ScAlN₂ (I4₁/amd, No. 141) by DFT (PBE) → ΔEf -1.45 eV per atom
disilver selenide (Cmce, No. 64) by DFT (PBE) (remark: doubtful: it relaxed to a cell whose proportions differ from the given one's by over 8%) → bulk modulus K 57 GPa